DFT results

AgCu3Cs4O4 in Fmm2
functional: HSE06 hybrid DFT
shear modulus (Hill average): 8.71 GPa
Young's modulus (Hill average): 23.33 GPa
energy of mixing from CsAgO and CsCuO in the I4/mmm structure: -0.165 meV/atom
Poisson's ratio (Hill average): 0.340
longitudinal speed of sound in a polycrystal: 2.730 km/s
transverse speed of sound in a polycrystal: 1.345 km/s